Simulation summary

With r2SCAN+rVV10, we obtain for Ba2SrSb2 (space group P-3m1, No. 164) an effective mass of conduction electrons within the a–b plane of 0.40 mₑ and a me*[001] of 0.41 mₑ. Calculations on C20H20CdN2O8 (space group P-1) with r2SCAN+rVV10 yield a ΔEf of -0.36 eV/atom. With r2SCAN + spin-orbit coupling, we obtain for K2NaNbSe4 (space group I-42m) a spin-orbit split-off energy of 0.20 eV, a SOC-induced valence-band spin splitting of 0.00 meV, a valence-band spin-splitting strength αv of 0.06 eV Å and a spin splitting of the conduction band of 0.00 meV. Calculations on BaGa4O7 (space group C2/c) with r2SCAN yield a mean atoms-in-molecules (AIM) basin volume for Ba of 25.4 Å³, a mean atoms-in-molecules (AIM) basin volume for Ga of 9.0 Å³ and a mean atoms-in-molecules (AIM) basin volume for O of 16.9 Å³. With r2SCAN, we obtain for Ta4CoAs (space group I422, No. 97) a net magnetic moment μ of 0.00 Bohr magnetons per atom. With r2SCAN, we obtain for SrY3Fe (space group Pm-3m, No. 221) a Sr 4d PDOS at EF (states/eV/Sr atom) of 0.72, an Y 4d PDOS at EF (states/eV/Y atom) of 0.74 and a Fe 3d PDOS at EF (states/eV/Fe atom) of 0.28. With r2SCAN, we obtain for AgMn2Se4 (space group Fd-3m, No. 227) a dNN(Mn–Se) of 2.56 Å and a dNN(Ag–Se) of 2.57 Å. With r2SCAN+U, we obtain for MnWO4 (space group P2/c) a Pugh's ratio B/G of 2.55, a longitudinal wave velocity of 5.42 km/s, a transverse sound velocity of 2.75 km/s, an average sound velocity of 3.08 km/s, a Debye temperature of 405 K and an amorphous limit of the lattice thermal conductivity of 1.2 W m-1 K-1.